crystal, symmetry, system, method, remark, computed band gap [eV]
K2NaGaAs2, -, "(010) film, about 7 Å thick, with Cs for the outermost K", HSE06, -, 0.94
RbLi2BiCl6, R-3, "(11-20) surface, 9.9 Å film", HSE06, doubtful: the cell's symmetry or starting geometry may have kept it from a lower structure, 4.38